compound  symmetry  system  theory  remark  result  lab value
AlY  Cmcm, #63  -  r²SCAN+rVV10  the magnetic order is undecided  maximum local magnetic moment 0.16 μB; magnetisation μ0M 0.10 T; absolute spin polarisation at the Fermi level 22 %  -
Cd₅Bi₃O₁₂(0001)  R3̄, #148  -  DFT-r2SCAN  -  surface energy 0.5 J m-2  -
ordered Ga₀.₁₂₅Al₀.₈₇₅N  Cm, #8  Co_Al center  the study of a defect (r²SCAN, along one configuration coordinate)  -  FWHM of the defect emission band at 300 K 0.53 eV; Huang-Rhys factor of the defect 6.3  -
Co₃Y₂Si₅(010)  C2/c, #15  -  DFT-r2SCAN  -  work function φ 4.0 eV  -
Sn₂Ba₄O  P2₁/m, #11  -  DFT-r2SCAN  -  calculated band gap 0.0 eV  -
AuCs₄Cl₃  P4/mmm, #123  -  r²SCAN+rVV10  -  calculated band gap 2.7 eV  -
Ni₆ScGe₄  P6̄m2, #187  -  DFT-r2SCAN  -  magnetic moment 0.0 μB/atom  -
spinel cobalt chromite  Fd3̄m, #227  -  r²SCAN+U  -  magnetic moment 0.4 μB/atom  saturation moment per atom 0.0257 μB (spinel, 4 K)
Ru₂MgO₆  P4₂/mnm, #136  Fᵢ center  DFT-r2SCAN  with one O atom pushed out of its site, with the framework broken  binding energy Eb of one inserted F atom -0.47 eV  -
Ga₅Ba₆N(101̄1)  R3̄c, #167  -  DFT-r2SCAN  -  surface energy 0.6 J m-2  -
Cs₂TeSe₄  C2/m, #12  -  r²SCAN+rVV10  -  magnetic moment 0.0 μB/atom  -
gamma-pentaniobium trisilicide  -  -  DFT-r2SCAN  -  mean energy for a set of vacant lattice sites 2.32 eV  -
ZnRuTm(001)  Imma, #74  -  DFT-r2SCAN  -  work function φ 3.5 eV  -
Sn₂CaO₅  Cmcm, #63  -  DFT-HSE06  -  mean atomic volume 14 Å³ per atom  -
ScRuSn  I4/mmm  -  DFT-r2SCAN  -  mean atomic volume 20 Å³ per atom  -
Sc2SnTe4  Pnma  -  the study of doping limits (r²SCAN+rVV10, against HSE06's band edges)  -  p-type doping limit relative to the valence band maximum -0.07 eV; n-type doping limit below the conduction band minimum 0.48 eV; lesser of the p-type doping limit above EV and the n-type doping limit below EC -0.07 eV  -
orthorhombic germanium(IV) sulfide  Fdd2, #43  -  HSE06+D3  -  magnetic moment 0.0 μB/atom  -
IrCs₃F₇  P4/mbm, #127  -  DFT-r2SCAN  -  formation energy per atom -2.5 eV/atom  -
ordered KTe₀.₅S₁.₅(011)  Pnma, #62  -  r²SCAN+rVV10  about 1.2 eV less on a face of like energy  electron affinity Eea calculated with a semilocal XC functional 3.03 eV; semilocal ionization energy 5.47 eV  -
Cu₃AsTe₄(213)  I4̄2m, #121  -  DFT-r2SCAN  -  surface energy 0.3 J m-2  -
In₃Y₆O(001)  Cmc2₁, #36  -  DFT-r2SCAN  -  r2SCAN molecular adsorption energy of N₂ -3.84 eV  -
NiIr7N16  P1  (11-1) surface, no spin  DFT-r2SCAN  -  surface energy 1.2 J m-2  -
P₄Se₄  P2₁/c, #14  -  r²SCAN+rVV10  -  formation energy per atom 0.0 eV/atom  -
V₅SiC₂  I4/mcm, #140  Oᵢ center  DFT (LDA)  -  binding energy Eb of one inserted O atom 1.96 eV; change in cell volume induced by one extra oxygen atom 7.9 Å^3; ΔM_tot of the cell on adding one O atom 0.00 μB  -
L10 HgPd  -  -  DFT-r2SCAN  -  density 14.57 g cm⁻³; ΔE vs. competing phases -24 meV per atom; atomization energy per atom 2.51 eV/atom; DOS at EF 0.25 per eV per atom  density 15.09 g/cm³ (potarite, calculated from cell, X-ray)
pseudobrookite cobalt dititanate  -  -  r²SCAN+rVV10  -  shear modulus μ 67 GPa; E 181 GPa  -
D03 WTa₃  -  -  DFT-r2SCAN  -  magnetic moment 0.0 μB/atom  -
orthorhombic Cu₂BaSe₂  -  -  r²SCAN+rVV10  -  density 6.59 g cm⁻³; ΔE vs. competing phases -6 meV per atom; atomization energy per atom 4.24 eV/atom  -
TiMg₄N₄(111)  P1̄, #2  -  DFT-r2SCAN  -  surface energy 1.6 J m-2  -
WFeLaCaO₆  P1, #1  -  r²SCAN+U+rVV10  -  mean atomic volume 12 Å³ per atom  -
Al₂Ba₃O₆  I4/mmm, #139  -  r²SCAN+rVV10  -  magnetic moment 0.0 μB/atom  -
WSiO₅  Cc, #9  -  DFT-r2SCAN  -  density 5.46 g cm⁻³; ΔE vs. competing phases 46 meV per atom; atomization energy per atom 6.40 eV/atom  -